Simulation summary

Calculations on the (001) surface of CaMgS2 in Cmcm (8.2 Å film) with HISS yield a VBM depth below vacuum of 6.14 eV.
With HSE06 hybrid DFT, we obtain for the (11-20) face of MgCd4Se2Te3 in R3m (4.5 Å film) a VBM depth below vacuum of 6.15 eV.
With r2SCAN meta-GGA, we obtain for the (11-20) face of MgCdZn2Te4 in P3m1 (11.0 Å film) a VBM depth below vacuum of 5.69 eV.
Calculations on the (11-20) face of InAl2B2As5 in R3m (5.7 Å film) with r2SCAN meta-GGA yield a VBM depth below vacuum of 4.63 eV.
Calculations on a two-dimensional crystal of niobium oxide dibromide (NbOBr2) in C2 (1 layer) with HSE06+D3 yield a VBM depth below vacuum of 6.39 eV.
Calculations on the (11-20) face of InAl4P4As in R3m (5.9 Å film) with HSE06 hybrid DFT yield a VBM depth below vacuum of 5.93 eV.
Calculations on the (110) face of Ag2HgGeS2Se2 in Fmm2 (14.4 Å film) with r2SCAN meta-GGA yield a VBM depth below vacuum of 6.15 eV.
With TPSS, we obtain for the (100) face of Cs2MgCl4 in I4/mmm (10.1 Å film) a VBM depth below vacuum of 5.67 eV.
With sX-LDA, we obtain for the (100) face of Ga5PSb4 in Imm2 (4.2 Å film) a VBM depth below vacuum of 5.48 eV.
Calculations on the (100) face of BaZrWN4 in P2_1/m (10.9 Å film) with r2SCAN+SOC yield a VBM depth below vacuum of 4.86 eV.
With HSE06 hybrid DFT, we obtain for the (010) face of CsLiCdO2 in P-1 (5.6 Å film) a VBM depth below vacuum of 4.29 eV.
With optB88-vdW, we obtain for the (100) surface of In5P3As2 in C2 (18.8 Å film) a VBM depth below vacuum of 4.46 eV.
With HSEsol, we obtain for the (010) face of GaAl4P4As in Cm (3.9 Å film) a VBM depth below vacuum of 6.39 eV.
Calculations on the (100) surface of Cd4MnS4Se in I-4 (18.3 Å film) with r2SCAN meta-GGA yield a VBM depth below vacuum of 5.63 eV.
With DFT (PBEsol), we obtain for the (10-10) face of ZrGe2O6 in P-31m (12.7 Å film) a VBM depth below vacuum of 7.08 eV.
Calculations on the (100) face of HfSi2C3 in Imm2 (6.4 Å film) with r2SCAN+D3(BJ) yield a VBM depth below vacuum of 4.51 eV.
With HISS+SOC, we obtain for a two-dimensional crystal of Hf2Pt3S7Se3 (remark: doubtful) a VBM depth below vacuum of 6.29 eV.
With HSE06 hybrid DFT, we obtain for the (110) face of Fr2Te3 in Cmc2_1 (6.9 Å film) a VBM depth below vacuum of 4.37 eV.
With DFT (PBEsol), we obtain for the (010) face of MgZnSe2 in Pmc2_1 (7.1 Å film) a VBM depth below vacuum of 6.09 eV.
Calculations on the (111) surface of Rb2PdF6 in Fm-3m (9.9 Å film) with sX-LDA yield a VBM depth below vacuum of 9.85 eV.
With HSEsol, we obtain for the (11-20) face of Fr2HCl in R-3m (14.2 Å film) a VBM depth below vacuum of 4.06 eV.
Calculations on a (100)-oriented slab of Rb2NiSb2 (about 7 Å thick (on the ordered crystal's own axes), with P for the outermost Sb) with HLE16 yield a VBM depth below vacuum of 2.33 eV.
Calculations on the (11-20) surface of InGa2BAs4 in R3m (3.9 Å film) with DFT (PBEsol) yield a VBM depth below vacuum of 5.33 eV.
With DFT (PBEsol), we obtain for the (110) surface of Mg2STe in I-42d (6.4 Å film) a VBM depth below vacuum of 5.68 eV.
With DFT-LDA, we obtain for the (11-20) face of Ba2TlPCl2 in P-6m2 (4.4 Å film) a VBM depth below vacuum of 3.24 eV.
Calculations on a (010) film of IrAsTe (about 12 Å thick, with S for the outermost Te) with r2SCAN meta-GGA yield a VBM depth below vacuum of 5.67 eV.
Calculations on the (010) surface of Mg2ZnO3 in Cmmm (19.1 Å film) with DFT (PBEsol) yield a VBM depth below vacuum of 4.48 eV.
Calculations on a neutral Zr-on-Sn antisite defect (ZrSn) in a sheet of ZrTiSnS6 (36-atom cell) with HISS yield a VBM depth below vacuum of 7.37 eV.
Calculations on the (110) face of NaAuC2 in P4/mmm (13.1 Å film) with r2SCAN meta-GGA yield a VBM depth below vacuum of 5.56 eV.
With r2SCAN+rVV10, we obtain for the (010) face of ferrous pyrophosphate (Fe2P2O7) in C2/m (4.0 Å film) a VBM depth below vacuum of 4.71 eV.
With DFT (PBEsol), we obtain for the (100) face of InGa4As4Sb in Imm2 (4.1 Å film) a VBM depth below vacuum of 4.90 eV.
Calculations on a two-dimensional crystal of MgAu2F8 in C2/m (1 layer) with r2SCAN+rVV10 yield a VBM depth below vacuum of 8.45 eV.